Calculated properties

[r2SCAN+rVV10 shifted to the HSE06 gap] Na(H2S)(SeH) [C2/m]: refractive index at 589 nm (at 11° from c) = 1.60, refractive index at 589 nm (along b) = 1.73, refractive index at 589 nm (at 32° from a) = 1.80
[r2SCAN shifted to the HSE06 gap] Pb3ZrTi2O9 [Cm]: refractive index at 589 nm (nearly perpendicular to the bc plane) = 2.42, refractive index at 589 nm (along b) = 2.44, refractive index at 589 nm (at 7° from c) = 2.45
[r2SCAN shifted to the HSE06 gap] Li4Ho3SbSe8 [R-3m]: refractive index at 589 nm (across c) = 3.12, refractive index at 589 nm (along c) = 2.86
[r2SCAN+rVV10 shifted to the HSE06 gap] SrHg2Cl6 [C2/m]: refractive index at 589 nm (at 3° from c) = 1.83, refractive index at 589 nm (along b) = 1.89, refractive index at 589 nm (nearly perpendicular to the bc plane) = 2.02
[r2SCAN+rVV10 shifted to the HSE06 gap] In4SnSe7 [Pmn2_1]: refractive index at 589 nm (along a) = 2.93, refractive index at 589 nm (along b) = 2.88, refractive index at 589 nm (along c) = 2.94
[r2SCAN shifted to the HSE06 gap] Sc2(CN2)3 [C2/m]: refractive index at 589 nm (along b) = 1.93, refractive index at 589 nm (at 5° from a) = 2.03, refractive index at 589 nm (nearly perpendicular to the ab plane) = 3.00
[r2SCAN shifted to the HSE06 gap] KBe4P3 [P4/mmm]: refractive index at 589 nm (across c) = 2.91, refractive index at 589 nm (along c) = 2.92
[r2SCAN+rVV10 shifted to the HSE06 gap] SrY2S4 [Cmcm]: refractive index at 589 nm (along a) = 2.48, refractive index at 589 nm (along b) = 2.46, refractive index at 589 nm (along c) = 2.44
[r2SCAN shifted to the HSE06 gap] CsHSO4 [P2_1/c]: refractive index at 589 nm (along b) = 1.53, refractive index at 589 nm (at 9° from a) = 1.54, refractive index at 589 nm (nearly perpendicular to the ab plane) = 1.58
[r2SCAN+rVV10 shifted to the HSE06 gap] C12H24S4 [P2_1]: refractive index at 589 nm (at 20° from a) = 1.70, refractive index at 589 nm (along b) = 1.72, refractive index at 589 nm (at 14° from c) = 1.76
[r2SCAN shifted to the HSE06 gap] Ba3PuO6 [P21/c]: refractive index at 589 nm (at 52° from a) = 2.02, refractive index at 589 nm (at 17° from c) = 2.04, refractive index at 589 nm (along b) = 2.05
[r2SCAN+rVV10 shifted to the HSE06 gap] Bi6MnTe10 [R-3m]: refractive index at 589 nm (across c) = 6.48, refractive index at 589 nm (along c) = 6.82
[r2SCAN shifted to the HSE06 gap] ZnGeAsP [Cc]: refractive index at 589 nm (nearly perpendicular to the bc plane) = 3.89, refractive index at 589 nm (along b) = 3.93, refractive index at 589 nm (at 5° from c) = 4.01
[r2SCAN+U shifted to the HSE06 gap] CuMgFeF6 [P4_2nm]: refractive index at 589 nm (across c) = 0.92, refractive index at 589 nm (along c) = 0.68
[r2SCAN+U+rVV10 shifted to the HSE06 gap] In2CrTiF8 [P-1]: refractive index at 589 nm (nearly perpendicular to the ac plane) = 1.93, refractive index at 589 nm (at 16° from a) = 2.04, refractive index at 589 nm (at 13° from c) = 2.23
[r2SCAN shifted to the HSE06 gap + SOC] BiClF2 [Cmcm]: refractive index at 589 nm (along a) = 2.20, refractive index at 589 nm (along b) = 2.53, refractive index at 589 nm (along c) = 1.97
[r2SCAN shifted to the HSE06 gap] KTl4F5 [I4/m]: refractive index at 589 nm (across c) = 2.01, refractive index at 589 nm (along c) = 2.02
[r2SCAN shifted to the HSE06 gap] CsAg2AlF6 [R-3]: refractive index at 589 nm (across c) = 1.55, refractive index at 589 nm (along c) = 1.54
[r2SCAN shifted to the HSE06 gap] CuSbBO5 [C2/c]: refractive index at 589 nm (at 10° from c) = 1.81, refractive index at 589 nm (nearly perpendicular to the bc plane) = 1.95, refractive index at 589 nm (along b) = 2.01
[r2SCAN shifted to the HSE06 gap] Fr2Al2Sb2O7 [P-3m1]: refractive index at 589 nm (across c) = 1.84, refractive index at 589 nm (along c) = 1.78
[r2SCAN+rVV10 shifted to the HSE06 gap] C15H13FO2 [P-1]: refractive index at 589 nm (at 51° from c) = 1.61, refractive index at 589 nm (at 28° from b) = 1.88, refractive index at 589 nm (at 41° from a) = 1.93
[r2SCAN shifted to the HSE06 gap + SOC] FrBi2Cl7 [Cmmm]: refractive index at 589 nm (along a) = 2.35, refractive index at 589 nm (along b) = 2.52, refractive index at 589 nm (along c) = 3.12
[r2SCAN+rVV10 shifted to the HSE06 gap] Ca2Zn2Sb3 [C2/m]: refractive index at 589 nm (at 55° from c) = 3.78, refractive index at 589 nm (along b) = 4.16, refractive index at 589 nm (at 19° from a) = 4.53
[r2SCAN+U shifted to the HSE06 gap] V4O3F9 [P1]: refractive index at 589 nm (at 43° from a) = 1.87, refractive index at 589 nm (at 44° from b) = 2.08, refractive index at 589 nm (at 46° from b) = 2.30